Within rev-vdW-DF2, the band of the bend of OH bonded to Si (mixed with the Si-O stretch of OH bonded to Si; motion of the slab's own bonds; the lower in wavenumber of 2 such; 4 modes per cell) at the reacting site before the step O-MoOCl3* + NH3 → O-MoOCl2(NH2)* + HCl (earlier: MoOCl4 binds at O-H and loses Cl as HCl) on α-cristobalite SiO2(101) surface with 4.9 single silanol groups per nm² (1.6 nm² cell) (remark: not checked against measurements) is found to have an infrared intensity (per cell, field normal to the surface) of 120 km/mol.